DFT results

crystal & system & method & remark & reaction enthalpy at 298 K [eV] \\
\hline
reaction Mo(acac)3(g) + 3/2 Si2H6(g) → Mo(s) + 3 SiH3OC(CH3)(CHC(CH3)(O))(g) & acac: acetylacetonate & ωB97M-V with measured sublimation enthalpies & this method missed its lab check & -0.96 \\
reaction Ni(dmap)2(g) + 2 SiH3N(CH3)2(g) → NiSi2(s) + CH3N(CH3)CH2C(CH3)O(g) + CH3CHCH2(g) + 3 CH3NCH2(g) + 4 H2(g) + H2O(g) & dmap: 1-dimethylamino-2-propoxide & CCSD(T) with measured sublimation enthalpies and rev-vdW-DF2's formation energy of the solid & - & 2.93 \\